Relaxed structures from a DFT study of the reaction AlH(CH3)2* → Al(CH3)2* + H* on Al-terminated γ-TiAl(110) precovered with 7.3 I per nm²

They can include metastable forms and reference structures, such as a clean host or a free molecule. Learned potentials proposed many of the starting structures, and made any amorphous part.

A slab (Al48I10Ti36), relaxed in rev-vdW-DF2 with the first 48 atoms held:
94
Lattice="12.1905 0 0 -4.0635 11.2331 0 0 0 27.5" pbc="T T F"
Al 0 1.404 6
Al 4.064 1.404 6
Al 8.127 1.404 6
Al 0 4.212 6
Al 4.064 4.212 6
Al 8.127 4.212 6
Al 0 7.021 6
Al 4.064 7.021 6
Al 8.127 7.021 6
Al 0 9.829 6
Al 4.064 9.829 6
Al 8.127 9.829 6
Ti 2.032 0 7.404
Ti 6.095 0 7.404
Ti 10.159 0 7.404
Ti 2.032 2.808 7.404
Ti 6.095 2.808 7.404
Ti 10.159 2.808 7.404
Ti -2.032 5.617 7.404
Ti 2.032 5.617 7.404
Ti 6.095 5.617 7.404
Ti -2.032 8.425 7.404
Ti 2.032 8.425 7.404
Ti 6.095 8.425 7.404
Al 0 1.404 8.808
Al 4.064 1.404 8.808
Al 8.127 1.404 8.808
Al 0 4.212 8.808
Al 4.064 4.212 8.808
Al 8.127 4.212 8.808
Al 0 7.021 8.808
Al 4.064 7.021 8.808
Al 8.127 7.021 8.808
Al 0 9.829 8.808
Al 4.064 9.829 8.808
Al 8.127 9.829 8.808
Ti 2.032 0 10.212
Ti 6.095 0 10.212
Ti 10.159 0 10.212
Ti 2.032 2.808 10.212
Ti 6.095 2.808 10.212
Ti 10.159 2.808 10.212
Ti -2.032 5.617 10.212
Ti 2.032 5.617 10.212
Ti 6.095 5.617 10.212
Ti -2.032 8.425 10.212
Ti 2.032 8.425 10.212
Ti 6.095 8.425 10.212
Al 4.059 1.435 11.579
Al 8.079 1.388 11.588
Al 4.086 4.248 11.598
Al 8.117 4.246 11.632
Al 0.006 6.951 11.597
Al -0.004 9.826 11.565
Al -0.003 1.398 11.726
Al 0.004 4.16 11.683
Al 4.108 7.056 11.691
Al 8.123 7.058 11.657
Al 4.062 9.811 11.665
Al 8.132 9.86 11.716
Ti 6.044 0.004 12.926
Ti 6.053 2.868 12.927
Ti -1.92 8.404 12.941
Ti 2.125 0.037 13.022
Ti 10.031 0.039 13.017
Ti 10.015 2.715 12.988
Ti 2.102 5.562 12.954
Ti 10.162 5.555 12.999
Ti 1.951 8.431 12.958
Ti 2.127 2.815 13.114
Ti 6.164 5.748 13.151
Ti 6.148 8.526 13.26
Al 7.815 1.347 14.43
Al 4.2 1.431 14.393
Al 4.2 4.233 14.406
Al 0.034 7.02 14.387
Al 0.035 9.804 14.404
Al 3.567 7.074 14.48
Al 8.524 7.071 14.466
Al 7.79 4.134 14.586
Al -3.104 9.788 14.929
Al 3.072 9.849 14.935
Al 1.356 1.346 15.256
I 10.461 3.987 15.342
Al 1.669 4.217 15.415
I 6.422 10.482 15.537
I 5.834 6.944 15.838
I -0.11 11.223 16.825
I 7.468 2.535 16.943
I 0.6 6.235 16.979
I 3.784 4.035 17.186
I 9.191 8.198 17.152
I 3.306 9.505 17.49
I 0.36 1.663 17.646
